r²SCAN predicts that trigonal Ta2CaBa3O9 [P-3m1, trigonal] has an ε_∞ (isotropic average) of 4.209, a directionally averaged long-wavelength refractive index of 2.052 and a birefringence n_∥ − n_⊥ relative to the optic axis of -0.032. r2SCAN+D3(BJ) gives trigonal ZnSe [P3m1, trigonal] (on the lattice of ZnS) an ε_∞ (isotropic average) of 6.314, a directionally averaged long-wavelength refractive index of 2.513 and a birefringence n_∥ − n_⊥ relative to the optic axis of 0.013. Experiment gives unstrained ZnSe (F-43m) an electronic permittivity of 5.7. Experiment gives unstrained ZnSe (phase not stated) a refractive index of 2.66 (single crystal, at 550 nm, cubic).